Calculated properties

Q: What does MACE-MPA-0 (machine-learned potential) give for ScCoSi in Pnma (-0.75% [100] uniaxial strain)?
A: The E_strained − E_unstrained is 0.455 meV per atom and the axial stress under uniaxial loading (tensile positive) is -1.333 GPa.

Q: What does r²SCAN give for ordered Ta0.5Nb0.5As in Imm2 (+0.5% (001) biaxial strain)?
A: The E_strained − E_unstrained is 0.842 meV per atom and the average in-plane normal stress (+ tensile, − compressive) is 1.692 GPa.